Calculated properties

Within r2SCAN+D4, averaged at 300 K, AgHg₂PBr₂ in No. 122 is found to have a mean hole mass of 1.23 mₑ.